Simulation summary

According to r²SCAN+rVV10, the (001) surface of FeRh2Al8 (Immm) (16.0 Å film) (remark: not the ground state) has a DOS near E_F (about ±0.2 eV) of 0.269 states/eV per atom, a spin polarisation in the vicinity of the Fermi level of 28.46 % and a maximum site-projected spin moment of 1.691 μ_B.

At the optB88-vdW level, Ti3Se4 (C2/m) shows a DOS near E_F (about ±0.2 eV) of 0.917 states/eV per atom.

According to r²SCAN+rVV10+SOC, the TaCs2F2Br4(110) surface (C2/m, #12) (d_slab = 18.3 Å) has a DOS near E_F (about ±0.2 eV) of 0.525 states/eV per atom.

According to HSEsol, the Al2GaNi4Y(10-10) surface (R-3m, #166) (d_slab = 4.6 Å) has a DOS near E_F (about ±0.2 eV) of 0.414 states/eV per atom.

At the r2SCAN level, a (11-20) film of Ti6GaN (about 12 Å thick (on the ordered crystal's own axes)) shows a DOS near E_F (about ±0.2 eV) of 1.077 states/eV per atom.

According to HISS, the (100) surface of TiRh2Al (I4/mmm) (6.2 Å film) has a DOS near E_F (about ±0.2 eV) of 0.654 states/eV per atom.

At the PBEsol level, the Co3Fe5(100) surface (I4/mmm, #139) (d_slab = 7.9 Å) shows a DOS near E_F (about ±0.2 eV) of 0.764 states/eV per atom, a spin polarisation in the vicinity of the Fermi level of -52.88 % and a maximum site-projected spin moment of 2.842 μ_B.

At the LDA level, the (101) surface of V3Mo2Rh (P4/mmm) (11.5 Å film) shows a DOS near E_F (about ±0.2 eV) of 0.925 states/eV per atom.

At the TM level, a (110) slab of InCu2Hf (roughly 9 angstroms thick) shows a DOS near E_F (about ±0.2 eV) of 0.458 states/eV per atom.

According to PBEsol, 1T-TiTe2 has a DOS near E_F (about ±0.2 eV) of 0.492 states/eV per atom and a ⟨v_F⟩ of 4.110 10⁵ m/s.

According to PBEsol, the AgNiCaGe(101) surface (P4/nmm, #129) (d_slab = 11.0 Å) has a DOS near E_F (about ±0.2 eV) of 0.414 states/eV per atom.

According to PBEsol, the (001) surface of YNiAl3 (Pnma) (10.6 Å film) has a DOS near E_F (about ±0.2 eV) of 0.482 states/eV per atom.

According to optB88-vdW, Al5CuNi4 (P4/mmm, #123) has a DOS near E_F (about ±0.2 eV) of 0.361 states/eV per atom.

At the MS-PBEl level, the Co2ZrP2(11-20) surface (P-3m1, #164) (d_slab = 7.3 Å) shows a DOS near E_F (about ±0.2 eV) of 0.859 states/eV per atom.

At the r2SCAN level, the (100) surface of Ir3Co (Imm2) (5.4 Å film) shows a DOS near E_F (about ±0.2 eV) of 1.041 states/eV per atom, a spin polarisation in the vicinity of the Fermi level of 2.32 % and a maximum site-projected spin moment of 2.236 μ_B.

According to HSE06, the TiZrHf2N2(010) surface (Amm2, #38) (d_slab = 15.0 Å) has a DOS near E_F (about ±0.2 eV) of 0.468 states/eV per atom.